Simulation summary

* SrAl2Ge2 in No. 164, r2SCAN structure: HSE06 hybrid DFT (remark: its Fermi surface is small, so slight doping could change this greatly; it has a gap, or nearly one, in some functional, so may be no metal; it may really have a gap in this method) mean Fermi velocity 3.12 ×10⁵ m/s
* Mg3TiNi2 in No. 227, r2SCAN structure: HSE06 hybrid DFT mean Fermi velocity 4.23 ×10⁵ m/s
* yttrium nickel borocarbide in No. 139, r2SCAN structure: r2SCAN + SOC mean Fermi velocity 4.42 ×10⁵ m/s
* LaNi2Sn2 in No. 129, r2SCAN structure: LAK mean Fermi velocity 5.16 ×10⁵ m/s